Simulation summary

Compound & Symmetry & System & Theory & Remark & ²⁹Si isotropic hyperfine coupling constant [MHz] & A$_{dip}$(²⁹Si) (A∥ = A$_{iso}$ + 2A_dip) [MHz] \\
\hline
zinc-blende SiGe & F-43m & Ir on Si's site, an ordered alloy, charge 0, spin 1/2, about C3v symmetry, nucleus: Si with 4 Ge at 2.40 Å, 7.78 Å from the atom with the most spin, mean of 3 alike & DD-PBE0 on HSE06 geometries & rough, as it's sensitive to the k-mesh; the isotropic part lacks core polarization & -5.32 & -1.40 \\
silicon & - & S-N pair ($\mathrm{S_{Si}}$–$\mathrm{N_{i}}$), charge 0, spin 1/2, about Cs symmetry, nucleus: Si with 4 Si at 2.35 to 2.36 Å, 3.87 Å from the atom with the most spin & PBEsol on HSE06 geometries & the cell is far too small for this state; the isotropic part lacks core polarization & -18.8 & -0.57 \\
beta-silicon nitride & P6$_{3}$/m & Ir substituting for Si, charge 0, spin 1/2, about Cs symmetry, nucleus: Si with 4 N at 1.71 to 1.76 Å, 2.97 Å from the atom with the most spin, mean of 2 alike & r2SCAN on HSE06 geometries & the isotropic part lacks core polarization & -15.2 & -1.10 \\
4H-silicon carbide & - & Cl-P pair ($\mathrm{Cl_{C}}$–$\mathrm{P_{Si}}$), 4H polytype, charge -1, spin 1/2, on the hexagonal site of C and the quasi-cubic site of Si, about C1 symmetry, nucleus: Si with 4 C at 1.88 to 1.89 Å, 2.68 Å from the atom with the most spin & r2SCAN on HSE06 geometries & the isotropic part lacks core polarization & -23.0 & -1.31 \\
α-quartz silica & P3$_{2}$21 & Re substituting for Si, charge +1, spin 1, about C2 symmetry, nucleus: Si with 4 O at 1.59 to 1.66 Å, 3.24 Å from the atom with the most spin, mean of 2 alike & HSE06 hybrid DFT & the isotropic part lacks core polarization & -7.92 & -1.03 \\
sinoite (disilicon dinitride oxide) & - & Sc substituting for Si, charge +1, spin 1, about C1 symmetry, nucleus: Si with 1 O at 1.61 Å and 3 N at 1.71 to 1.76 Å, 1.76 Å from the atom with the most spin & PBEsol on HSE06 geometries & the isotropic part lacks core polarization & 7.15 & -0.23 \\
hafnon (hafnium silicate) & - & Si-vacancy pair ($\mathrm{Si_{Hf}}$–$\mathrm{Va_{Hf}}$), charge -1, spin 1/2, about C1 symmetry, nucleus: Si with 4 O at 1.59 to 1.67 Å, part of the defect, 3.94 Å from the atom with the most spin & r2SCAN on HSE06 geometries & the isotropic part lacks core polarization & 0.03 & -0.20 \\